crystal & space group & system & lab value & method & remark & result \\
\hline
spinel cadmium aluminum sulfide & - & - & density 3.65 g/cm³ (spinel, metastable high-pressure phase, X-ray density), a = 10.24 Å (spinel, metastable high-pressure phase) & DFT-PBEsol & - & density ρ 3.633 g/cm3; nearest-neighbor distance averaged over all atoms 2.434 Å; a-axis lattice constant 10.25 Å; Al-site bond length averaged over the 6 nearest neighbours 2.428 Å \\
Hf2Zr2N3 & R3m & +1.6% biaxial strain in the (0001) plane & - & PET-OMat-S (machine-learned potential) & - & V/N 14 Å^3/atom \\
YLuAl2O6 & I-42m & - & - & DFT-PBE & - & density ρ 6.782 g/cm3; nearest-neighbor distance averaged over all atoms 1.967 Å; a-axis lattice constant 5.224 Å; c-axis lattice parameter 7.425 Å; Y-site bond length averaged over the 12 nearest neighbours 2.633 Å \\
KLaSn₂Se₆ & P4/mmm & with the lattice vectors of KLaSn₂S₆ & - & DFT-PBEsol & - & calculated band gap 0.0 eV \\
MnFe₂CoNi₈ & Pmm2 & - & - & MACE-MPA-0 (machine-learned potential) & - & V/N 11 Å^3/atom \\
InAgTe2 & P-421m & +4.5% biaxial strain in the (100) plane, other dimensions held & - & DFT-PBE & - & elastic strain energy 26.21 meV/atom; half-trace of the in-plane stress tensor (compression negative) 2.777 GPa \\
CsGaOSe & Pmm2 & - & - & DFT-PBE & - & density of states within about 0.2 eV of the Fermi energy 0.204 states/eV per atom; average v_F 3.379 10⁵ m/s \\
InGaSeTe & P6̄m2 & 2 GPa & - & PBE+D3(BJ) & without LO-TO splitting & highest optical phonon frequency at Γ 289 1/cm \\
InGaAsSb & Pmm2 & +2.4% biaxial strain in the (100) plane & - & PET-MAD-S 1.6 (machine-learned potential) & - & V/N 30 Å^3/atom \\
tetragonal strontium tungsten oxide & - & 2.5 GPa & - & DFT-r2SCAN & - & calculated band gap 4.9 eV \\
manganese disulphide & Pa3̄ & - & MnS2 (pyrite, Pa-3): ordered moment 5 μB (for Mn) & DFT-r2SCAN & - & density of states within about 0.4 eV of the Fermi energy 0.184 states/eV per atom; spin polarisation of the electronic states near the Fermi level -83.38 %; maximum site-projected spin moment 1.194 μB \\
LiAlSn₂As₄ & I4̄ & 3 GPa & - & PET-OMat-S (machine-learned potential) & - & V/N 25 Å^3/atom \\
MnFe & P4/mmm & - & - & MEAM (force field) & - & V/N 12 Å^3/atom \\
PtSe2 & - & sheet & - & AM05 & - & EA 4.3 eV \\
WMo3Te8 & Pmm2 & - & - & DFT-PBE & doubtful & effective mass of electrons 0.56 m₀ \\
Cs2FeS2 & Ibam & - & - & revPBE & - & V/N 34 Å^3/atom \\
MnCoB₂ & Amm2 & - & - & WC & - & calculated band gap 0.0 eV \\
SnSeTe & R3m & - & - & PBE+D3(BJ) & - & wavenumber of the lowest-lying optical phonon at the Brillouin zone centre (negative if imaginary) 66.82 1/cm \\
NbMo₃S₆Se₂ & Pm & - & - & DFT (LDA) & doubtful: it includes the strain energy of another functional's geometry & heat of formation -1.1 eV per atom \\
Sb₆STe₈ & - & sheet, both in-plane lattice constants changed by +2.4% & - & DFT-PBE & - & ionization potential (IP) 5.0 eV \\
MnFeSb & P-62m & - & - & PET-OMat-S (machine-learned potential) & - & heat of formation 0.2 eV per atom \\
NbMoN2 & P63/mmc & - & - & MACE-MPA-0 (machine-learned potential) & - & compression modulus 424 GPa \\
FeIr & R3̄m & biaxially strained by -3% in the (0001) plane & - & PET-OMat-S (machine-learned potential) & - & elastic strain energy 52.93 meV/atom; half-trace of the in-plane stress tensor (compression negative) -23.73 GPa \\
Sn2S2SeTe & P3m1 & - & - & revPBE+D3(BJ) & doubtful: it includes the strain energy of another functional's geometry & heat of formation -0.4 eV per atom \\